Q: What does r²SCAN give for an O atom (bonded to 1 In, 1 Ga and 2 Zn; 3.10 Å from the defect) at an O vacancy holding one H (charge +1; as H on metal; the missing O was bonded to 3 In; nearest metals In at 1.9 Å, In at 2.1 Å, In at 2.1 Å, Zn at 3.2 Å and Zn at 3.4 Å) in low-density amorphous InGaZnO4 (4.75 g/cm³) (remark: not checked against measurements; a learned potential made the glass; without the cell's charged background, about 0.2 eV higher per unit of positive charge; with the core hole its sign may differ)?
A: The initial-state O 1s binding-energy shift (relative to its element's mean in the defect-free film) is 0.74 eV and the initial-state O 1s binding-energy shift (relative to the same atom without the defect) is 0.29 eV.